Calculated properties

With hybrid DFT (HSE06), we obtain for Mg3RhPt2In3 (10-10) (space group P-62m, #189) (d_slab = 6.7 Å) a theoretical band gap of 0.0 eV. Calculations on Fe substituting for Ni (next to 1 Co, 1 Ge, 7 Ni and 4 Si) in CoNi7Si2Ge2 (space group Pm) (1 in 14) with hybrid DFT (HSE06) yield a substitution energy of 2.1 eV. Calculations on SrNi4P2 (001) (space group P4_2/mnm, #136) (d_slab = 5.2 Å) with DFT (r2SCAN) yield a work function of 3.3 eV. With DD-r2SCANH, we obtain for Rb5CoTeO2 (space group P4/mmm, #123) a theoretical gap between filled and empty levels of 2.526 eV and a largest spin moment on one atom of 1.900 μB. Calculations on the (010) surface of AgHg2InS4 (space group Cm) (4.1 Å film) with DFT-PBEsol yield a surface energy of 0.2 J/m². With hybrid DFT (HSE06), we obtain for La3Zn2Al (110) (space group P4/mmm, #123) (d_slab = 13.0 Å) a theoretical band gap of 0.0 eV. Calculations on a neutral Cs interstitial in CsCuSe (space group Cmcm) (36-atom cell) with DFT (LDA) (remark: doubtful) yield a net spin moment of the cell of 0.000 μB and a largest spin moment on one atom of 0.000 μB. With DFT-PBEsol, we obtain for Fe5Ir (100) (space group Cmmm, #65) (d_slab = 8.1 Å) a density of states within about 0.2 eV of the Fermi level of 0.963 states/eV per atom, a spin polarisation near the Fermi level of -2.49 % and a largest spin moment on one atom of 2.769 μB.